Ba2In5Ge3 (No. 115) was studied in r²SCAN, where its 5p-projected electron count per Ba site in the occupied bands equals 6.0, its occupied Ba 5p band center relative to the Fermi level equals -14.41 eV, its 5s-projected electron count per In site in the occupied bands equals 1.2, its occupied In 5s band center relative to the Fermi level equals -5.77 eV, its 5p-projected electron count per In site in the occupied bands equals 2.2 and its occupied In 5p band center relative to the Fermi level equals -3.26 eV. ZrRhGa (No. 62) was studied in r²SCAN, where its electric field gradient (EFG) Vzz at zirconium nuclei equals -4.41 ×10²¹ V/m², its asymmetry parameter of the electric field gradient at Zr equals 0.47, its magnitude of e²qQ/h at the Zr site equals 18.8 MHz, its highest nuclear quadrupole resonance frequency of zirconium equals 5.41 MHz, its electric field gradient (EFG) Vzz at rhodium nuclei equals -5.25 ×10²¹ V/m² and its asymmetry parameter of the electric field gradient at Rh equals 0.88.